Simulation summary

With r²SCAN, we obtain for an O atom (bonded to 1 In, 1 Ga and 1 Zn; 3.13 Å from the defect) at interstitial H (charge -1; as a hydroxyl; nearest metals Zn at 2.4 Å, Ga at 2.5 Å, In at 2.6 Å, In at 2.7 Å and Zn at 3.0 Å) in amorphous InGaZnO4 generated with a cooling rate of 3 K/ps (remark: not checked against measurements; a learned potential made the glass; it may ionize in a larger cell; metals trap two of the electrons, and in HSE06 such forms are almost never as stable as charge +1; includes a lasting rearrangement of the glass; without the cell's charged background, about 0.2 eV higher per unit of positive charge; with the core hole its sign may differ) an initial-state O 1s core-level shift (CLS) from the mean O binding energy in the defect-free film of -0.15 eV and an initial-state oxygen 1s core-electron binding energy minus that of the same atom without the defect of 0.14 eV.
With r²SCAN, we obtain for an O atom (bonded to 1 In and 2 Ga; 2.80 Å from the defect) at interstitial H (charge -1; as H on metal; nearest metals In at 1.8 Å, In at 2.0 Å, Ga at 2.8 Å, In at 3.0 Å and Ga at 3.1 Å) in amorphous In-Ga oxide (In:Ga = 3:1) (remark: not checked against measurements; a learned potential made the glass; usually not the lowest form at this charge; without the cell's charged background, about 0.2 eV higher per unit of positive charge; with the core hole its sign may differ) an initial-state O 1s core-level shift (CLS) from the mean O binding energy in the defect-free film of -0.23 eV and an initial-state oxygen 1s core-electron binding energy minus that of the same atom without the defect of -0.15 eV.
Calculations on an O atom (bonded to 2 Ga and 2 Zn; 2.90 Å from the defect) at an O vacancy holding one H (charge +1; as H on metal; the missing O was bonded to 3 In and 1 Ga; nearest metals Ga at 1.8 Å, In at 2.4 Å, In at 2.5 Å, In at 2.5 Å and Ga at 3.6 Å) in amorphous mixed oxide of indium, gallium and zinc in the atomic proportions 2:1:2 with r²SCAN (remark: not checked against measurements; a learned potential made the glass; without the cell's charged background, about 0.2 eV higher per unit of positive charge; with the core hole its sign may differ) yield an initial-state O 1s core-level shift (CLS) from the mean O binding energy in the defect-free film of 0.45 eV and an initial-state oxygen 1s core-electron binding energy minus that of the same atom without the defect of 0.01 eV.
With r²SCAN, we obtain for an O atom (bonded to 1 Ga and 2 Zn; 3.04 Å from the defect) at an O vacancy (charge +2; the missing O was bonded to 3 In and 1 Ga; nearest metals Ga at 2.2 Å, In at 2.3 Å, In at 2.4 Å, In at 2.5 Å and Zn at 3.2 Å) in amorphous mixed oxide of indium, gallium and zinc in the atomic proportions 3:1:2 (remark: not checked against measurements; a learned potential made the glass; without the cell's charged background, about 0.2 eV higher per unit of positive charge; with the core hole its sign may differ) an initial-state O 1s core-level shift (CLS) from the mean O binding energy in the defect-free film of -0.11 eV and an initial-state oxygen 1s core-electron binding energy minus that of the same atom without the defect of 0.15 eV.
Calculations on an O atom (bonded to 4 In; to 3 In without the defect; 3.79 Å from the defect) at interstitial H (charge -1; as a hydroxyl; nearest metals In at 2.6 Å, In at 2.7 Å, In at 2.8 Å, In at 2.9 Å and In at 2.9 Å) in am-In2O3 with r²SCAN (remark: not checked against measurements; a learned potential made the glass; it may ionize in a larger cell; metals trap two of the electrons, and in HSE06 such forms are almost never as stable as charge +1; includes a lasting rearrangement of the glass; without the cell's charged background, about 0.2 eV higher per unit of positive charge; with the core hole its sign may differ) yield an initial-state O 1s core-level shift (CLS) from the mean O binding energy in the defect-free film of -0.14 eV and an initial-state oxygen 1s core-electron binding energy minus that of the same atom without the defect of 0.17 eV.
Calculations on an O atom (bonded to 1 Ga and 2 Zn; 3.10 Å from the defect) at an O vacancy holding one H (charge +1; as H on metal; the missing O was bonded to 2 In and 2 Zn; nearest metals Zn at 1.8 Å, Zn at 1.9 Å, In at 2.0 Å, In at 2.6 Å and In at 3.7 Å) in amorphous mixed oxide of indium, gallium and zinc in the atomic proportions 4:2:3 with r²SCAN (remark: not checked against measurements; a learned potential made the glass; without the cell's charged background, about 0.2 eV higher per unit of positive charge; with the core hole its sign may differ) yield an initial-state O 1s core-level shift (CLS) from the mean O binding energy in the defect-free film of -0.20 eV and an initial-state oxygen 1s core-electron binding energy minus that of the same atom without the defect of 0.18 eV.
Calculations on an O atom (bonded to 1 In, 1 Ga and 1 Zn; 3.01 Å from the defect) at an O vacancy (charge +2; the missing O was bonded to 2 In and 2 Ga; nearest metals In at 2.2 Å, In at 2.5 Å, Ga at 2.5 Å, Ga at 2.6 Å and In at 3.0 Å) in amorphous mixed oxide of indium, gallium and zinc in the atomic proportions 2:1:1 with r²SCAN (remark: not checked against measurements; a learned potential made the glass; includes a lasting rearrangement of the glass; without the cell's charged background, about 0.2 eV higher per unit of positive charge; with the core hole its sign may differ) yield an initial-state O 1s core-level shift (CLS) from the mean O binding energy in the defect-free film of -0.04 eV and an initial-state oxygen 1s core-electron binding energy minus that of the same atom without the defect of 0.28 eV.
Calculations on an O atom (bonded to 1 Ga and 2 Zn; to 1 Ga and 3 Zn without the defect; 3.19 Å from the defect) at an O vacancy (charge +2; the missing O was bonded to 1 Ga and 2 Zn; nearest metals Ga at 1.9 Å, Zn at 2.9 Å, Ga at 2.9 Å, Zn at 3.0 Å and Zn at 3.1 Å) in Ga-Zn-O in the amorphous phase (Ga:Zn at. ratio 2:1) with r²SCAN (remark: not checked against measurements; a learned potential made the glass; without the cell's charged background, about 0.2 eV higher per unit of positive charge; with the core hole its sign may differ) yield an initial-state O 1s core-level shift (CLS) from the mean O binding energy in the defect-free film of -0.38 eV and an initial-state oxygen 1s core-electron binding energy minus that of the same atom without the defect of 0.35 eV.